Calculated properties

At the DFT-r2SCAN level, V2Ni3PtSi6 (Fmm2) (remark: doubtful: the reference from which the result counts may be unsound) shows an energy of mixing from VNi2Si3 and VPt2Si3 in the P-4m2 structure of 4.669 meV/atom.